BiCl3 (bismuth trichloride) (space group P63/m) by r2SCAN, averaged at 300 K => average hole effective mass 1.84 m_e
RbLu2F7 (space group Cmmm) by r2SCAN with spin-orbit coupling => r2SCAN spin splitting at the valence band maximum 0.000 meV, Rashba spin-orbit coupling strength at the top of the valence band in r2SCAN 0.00 eV Å, CB-edge spin splitting Δ_c from r2SCAN 0.000 meV, r2SCAN Rashba coefficient α_R at the CBM 0.00 eV Å, r2SCAN VBM valley splitting 0.000 meV
Al2Pt2Sr (space group I4/mmm), wavelength: 633, thickness: 10 by PBEsol, from the optical spectrum => plasma frequency of the conduction electrons 5.90 eV
KO4SnV (space group P213) by r2SCAN+rVV10 => theoretical density 3.60 g cm⁻³, cohesive energy of the solid 5.07 eV atom⁻¹
BeF4Mg (space group I41/a) by r2SCAN meta-GGA => net magnetization 0.00 μB per atom
RbLiSiF6 (space group P3m1) by r2SCAN meta-GGA => net magnetization 0.00 μB per atom
Ga4P4S13Se3 (space group P1) by r2SCAN+rVV10 => hole effective mass in the heaviest direction 24.23 m_e, splitting between the top two valence bands at the VBM 0.37 eV, minimum CB to CB+1 separation ΔE_min around the CBM 0.09 eV, minimum VB1–VB2 splitting over states near the VBM 0.25 eV, average effective mass of the heavier carrier 1.54 m_e, ratio of the larger to the smaller of the average electron and hole effective masses 1.37
wollastonite (calcium metasilicate) (space group P-1) by r2SCAN meta-GGA => total (electronic + ionic) dielectric constant 7.0; vs experimental value: static permittivity = 6.6 (wollastonite)